Q: What does PBEsol give for ordered Ge$_{2.5}$Si$_{0.5}$N$_{4}$ (Pm, No. 6) ([010] axis strained uniaxially by +0.5%)?
A: The total energy per atom referenced to zero strain is 0.348 meV atom⁻¹ and the longitudinal stress in uniaxial tension (+) or compression (−) is 1.911 GPa.